compound & space group & system & method & remark & result \\
\hline
rhombohedral MgHg$_3$SeTe$_3$ & R3m & (0001) biaxial strain, ε$_∥$ = +1.6%, ε$_⊥$ = 0 & PET-OMat-S (machine-learned potential) & - & strain-induced change in total energy 4.324 meV/atom; ⟨σ$_∥$⟩ (tension positive) 1.208 GPa \\
cubic ZrRuRhGa & F$\bar{4}$3m & applied [110]–[001] shear of +2.25% & SevenNet-l3i5 (machine-learned potential) & - & strain-induced change in total energy 1.274 meV/atom; τ 1.151 GPa \\
Si4GeSn3 & P2 & +1.2% uniaxial strain along [001] & GFN1-xTB (tight binding) & - & strain-induced change in total energy 0.648 meV/atom; uniaxial tensile stress (negative in compression) 0.731 GPa \\
Sr2PbO4-type Cd$_2$SnO$_4$ & - & uniaxial strain ∥ [001]: +0.75% & GGA-PBEsol & - & strain-induced change in total energy 0.434 meV/atom; uniaxial tensile stress (negative in compression) 1.463 GPa \\
rhombohedral Sc$_2$GeSe & R$\bar{3}$m & applied [0001]–[1$\bar{1}$00] shear of +1.12% & SevenNet-l3i5 (machine-learned potential) & - & strain-induced change in total energy 0.294 meV/atom; τ 0.398 GPa \\
tetragonal Ta$_2$Co & I4/mcm & biaxial ε$_∥$ = +2%, (110) plane & EAM (force field) & - & strain-induced change in total energy 9.487 meV/atom; ⟨σ$_∥$⟩ (tension positive) 4.738 GPa \\
orthorhombic PtGe$_2$ & Pnnm & biaxial ε$_∥$ = +2%, (001) plane & GGA-PBEsol & doubtful & strain-induced change in total energy 11.87 meV/atom \\
rhombohedral MgCN$_2$ & R$\bar{3}$m & uniaxial strain ∥ [11$\bar{2}$0]: -0.8% & r²SCAN & - & strain-induced change in total energy 0.384 meV/atom; uniaxial tensile stress (negative in compression) -1.083 GPa \\
orthorhombic Pb$_3$O$_4$ & Pbam & uniaxial strain ∥ [010]: +1.5% & PET-OMat-S (machine-learned potential) & - & strain-induced change in total energy 0.785 meV/atom; uniaxial tensile stress (negative in compression) 0.931 GPa \\
B4N2PAs & P3m1 & +1.5% shear strain between [11-20] and [0001] & PET-MAD-S 1.6 (machine-learned potential) & - & strain-induced change in total energy 0.770 meV/atom; τ 1.976 GPa \\
MgCd4S2Se3 & R3m & -4.5% uniaxial strain along [0001], other dimensions held & r2SCAN+rVV10 & - & strain-induced change in total energy 15.20 meV/atom; uniaxial tensile stress (negative in compression) -4.095 GPa \\
monoclinic ordered Mg$_{0.5}$Zn$_{0.5}$O & C2/m & uniaxial strain ∥ [010]: -3% & r²SCAN & - & strain-induced change in total energy 7.888 meV/atom; uniaxial tensile stress (negative in compression) -8.974 GPa \\